Simulation summary

trigonal ordered Ge0.875Si0.125 [P3m1], (0001)-plane biaxial strain: +3%, cell clamped out of plane | Tersoff (force field) (remark: without LO-TO splitting) | highest phonon wavenumber at q = 0 (without LO–TO splitting) 402 cm-1